{"compound": "c-Si", "system": "Al–Au defect pair (AlSi–AuSi), charge +1, spin 1/2, about Cs symmetry, nucleus: Si with 4 Si at 2.35 to 2.36 Å, 3.74 Å from the atom with the most spin, mean of 2 alike", "method": "r2SCAN on HSE06 geometries", "remark": "the isotropic part lacks core polarization", "isotropic ²⁹Si hyperfine coupling a [MHz]": -15.7, "axial ²⁹Si hyperfine coupling b (A∥ = a + 2b) [MHz]": -4.24}